Calculated properties

TiN(001)/monoclinic ZrO2(010)/TiN(001) capacitor with excess oxygen (5.5 atoms/nm²), O atom (bonded to 1 Ti at 2.01 Å and 3 Zr at 2.30 to 2.48 Å; 4.0 Å from the defect's centre; 2.1 Å into the monoclinic ZrO2(010) from the electrode's outer plane) at an O vacancy (2.0 Å into the monoclinic ZrO2(010) from the electrode's outer plane) in a stack by r²SCAN ΔSCF (remark: atoms' shifts narrowly missed their lab check; one small model of the interface; includes a wider rearrangement of the stack; atoms move off their sites; the defect has rebonded away from its first site; the shift's zero is unsure by a few tenths of an eV) => BE(O 1s) − mean BE(O 1s in defect-free monoclinic ZrO2(010), 3–5.5 Å from the metal) -0.58 eV
a-In–Ga–Zn–O with cation ratio In:Ga:Zn = 1:3:2, O atom (neighbours Ga at 1.88 Å (which has 4 O), Ga at 1.90 Å (4 O), Zn at 1.96 Å (4 O); 3.41 Å from the defect) at an O vacancy holding one H (charge +1; as H on metal; the missing O was bonded to 1 In, 1 Ga and 2 Zn; nearest metals Ga at 1.8 Å, Zn at 1.9 Å, In at 2.4 Å, Zn at 2.6 Å and Ga at 3.6 Å) by r²SCAN ΔSCF (remark: not checked against measurements; a learned potential made the glass; without the cell's charged background, about 0.2 eV higher per unit of positive charge) => O 1s core-level binding energy shift relative to the O average in the defect-free film -0.53 eV
a-HfO2 with OH coverage of 6.7 nm⁻², O atom (bonded to Mo, and to Hf of the surface) of intact adsorbed MoO2Cl2, surface coverage 0.84 nm⁻² by PBEsol ΔSCF on r²SCAN+rVV10 geometries (remark: not checked against measurements; one small patch, and a learned potential made the glass) => O 1s XPS chemical shift referenced to the O atom bonded to Mo in the free MoO2Cl2 molecule -2.87 eV
cubic indium oxide, substitutional arsenic impurity at the indium site (As_{In}), charge +2, on the In site with 6 O at 2.18 Å, atom: O with 1 As at 1.88 Å and 3 In at 2.25 to 2.35 Å, 1.9 Å from the defect by HSE06 ΔSCF on r²SCAN geometries (remark: such values missed their lab check) => change in oxygen 1s binding energy from its perfect-crystal value 1.28 eV
amorphous In-Zn oxide (In:Zn = 1:2), O atom (neighbours In at 2.09 Å (which has 5 O), In at 2.10 Å (6 O), Zn at 2.15 Å (5 O), Zn at 2.15 Å (4 O); 2.5 Å from the defect) at interstitial H (charge -1; as H on metal; nearest metals Zn at 1.7 Å, Zn at 1.7 Å, Zn at 1.8 Å, Zn at 2.8 Å and In at 3.2 Å) by r²SCAN ΔSCF (remark: not checked against measurements; a learned potential made the glass; it may ionize in a larger cell; usually not the lowest form at this charge; without the cell's charged background, about 0.2 eV higher per unit of positive charge) => O 1s core-level binding energy shift relative to the O average in the defect-free film -0.49 eV
wurtzite ZnO (space group P63mc), Ag on Zn's site next to interstitial H, charge 0, atom: O with 3 Zn at 1.92 to 1.95 Å and 1 Ag at 2.20 Å, 2.2 Å from the defect by PBEsol ΔSCF on r²SCAN geometries (remark: such values missed their lab check) => change in oxygen 1s binding energy from its perfect-crystal value -0.47 eV
clean (010) face of orthorhombic NiSi (Pnma, shortest axis b), O atom (bonded to H and C, and to Si of the surface) of intact adsorbed EtOH, surface coverage 0.89 nm⁻² by RPBE ΔSCF on r²SCAN+rVV10 geometries (remark: not checked against measurements; the thin slab distorts; the surface is metastable, as it has a lower form) => core-level O 1s binding-energy shift (relative to O bonded to H and C in gaseous EtOH, after adding the adsorbate-free surface's work function) -0.37 eV
α-cristobalite SiO2(101) surface with 2.4 OSi(CH3)3 and 2.4 OH groups per nm², O atom (in OH; bonded to H, and to Si of the surface; donating an H bond to O) of reacted H2O2 (split into CH4O (with CH3 from the slab, with no bond to the surface) and OH (on Si)), surface coverage 0.61 nm⁻² by PBEsol ΔSCF on r²SCAN+rVV10 geometries (remark: not checked against measurements; one of several forms of this termination; other products may be lower) => ΔBE(O 1s) vs. O bonded to H and O in H2O2(g) -4.76 eV
indium gallium oxide (amorphous, 1 In per 1 Ga), O atom (neighbours Ga at 1.89 Å (which has 4 O), In at 2.14 Å (6 O), Ga at 2.18 Å (5 O), In at 2.37 Å (6 O); 2.63 Å from the defect) at interstitial H (charge -1; as H on metal; nearest metals Ga at 1.8 Å, In at 2.0 Å, In at 2.7 Å, In at 3.1 Å and In at 3.4 Å) by LAK ΔSCF on r²SCAN geometries (remark: not checked against measurements; a learned potential made the glass; usually not the lowest form at this charge; includes a lasting rearrangement of the glass; without the cell's charged background, about 0.2 eV higher per unit of positive charge) => O 1s core-level binding energy shift relative to the O average in the defect-free film -0.29 eV
a-In–Ga–Zn–O with cation ratio In:Ga:Zn = 1:3:6, O atom (neighbours Ga at 1.85 Å (which has 4 O), Zn at 1.89 Å (4 O), Zn at 1.94 Å (4 O)), pristine structure from quench run 3 by HSE06 ΔSCF on r²SCAN geometries (remark: not checked against measurements; a learned potential made the glass) => O 1s core-level binding energy shift relative to the O average in the defect-free film -0.22 eV
InGaZnO4 (IGZO) (space group P2/m, #10), pair made of a substitutional lithium impurity at the zinc site and an oxygen vacancy (Li_{Zn}–V_{O}), Ga and Zn ordered in rows, charge -1, on the O site with 1 Zn at 1.98 Å and 3 In at 2.15 to 2.17 Å, atom: O with 2 Ga at 1.86 to 2.10 Å, 1 Li at 1.92 Å and 1 Zn at 1.95 Å, 1.9 Å from the defect by HSE06 ΔSCF on r²SCAN geometries (remark: such values missed their lab check) => O 1s binding energy shift with respect to the corresponding site in the pristine bulk -0.71 eV, O 1s BE shift referenced to the mean over O sites in the pristine host -0.65 eV
indium gallium oxide (amorphous, 1 In per 2 Ga), O atom (neighbours Ga at 1.98 Å (which has 5 O), In at 2.13 Å (5 O), Ga at 2.14 Å (6 O), In at 2.22 Å (6 O)), pristine structure from quench run 2 by HSE06 ΔSCF on r²SCAN geometries (remark: not checked against measurements; a learned potential made the glass) => O 1s core-level binding energy shift relative to the O average in the defect-free film -0.01 eV